Q: What does PBEsol+U+V (U and V by linear response) give for Ag1 Fe1 Li1 Nb1 O5 [No. 5] (element: Fe)?
A: The maximum local magnetic moment (PBEsol+U+V) is 3.66 Bohr magnetons.

Task: estimate the PBEsol+U+V (U and V by linear response) result for K3 Nb2 O9 Os1 [No. 63] (element: Os).
Answer: maximum local magnetic moment (PBEsol+U+V) 1.25 Bohr magnetons

Q: What does PBEsol+U+V (U and V by linear response) give for Cu1 Mn1 O5 Y2 [No. 31] (element: Mn)?
A: The maximum local magnetic moment (PBEsol+U+V) is 3.31 Bohr magnetons.

Task: estimate the PBEsol+U+V (U and V by linear response) result for Cu1 Fe1 In1 O4 [No. 10] (element: Fe).
Answer: maximum local magnetic moment (PBEsol+U+V) 3.75 Bohr magnetons